DFT results

[r2SCAN+rVV10] UO2Br2·3H2O (P21/c): electrons per atom (filled shells, U 6d) = 1.7, band centre from the valence band top (filled shells, U 6d) = -3.48 eV, electrons per atom (filled shells, U 5f) = 2.7, band centre from the valence band top (filled shells, U 5f) = -2.15 eV, electrons per atom (filled shells, O 2p) = 4.7, band centre from the valence band top (filled shells, O 2p) = -3.90 eV